Crystal & Symmetry & System & Method & Remark & net magnetic moment μ [μB per atom] \\
\hline
FeNb$_{8}$(001) slab & Fmmm & 6.8 Å slab & PBEsol+SOC & - & 0.2 \\
MnSe & P63/mmc & - & LDA & not the ground state & 1.8 \\
SmOF & Pnma & - & v2-sregTM & - & 1.7 \\
RuIr2Co & I4/mmm & (100) surface, 3.7 Å film & BLYP & - & 0.5 \\
FeRh2Al3 & P4/mmm & (101) surface, 8.3 Å film & WC & - & 0.2 \\
ErMg$_{2}$ Laves phase(10$\bar{1}$0) slab & - & 5.3 Å slab & PBEsol & - & 0.8 \\
ZnCrZr$_{2}$(110) slab & P4/mmm & 11.5 Å slab & BEEF-vdW & - & 0.4 \\
IrFeB(010) slab & Fdd2 & 9.7 Å slab & r2SCAN & - & 1.0 \\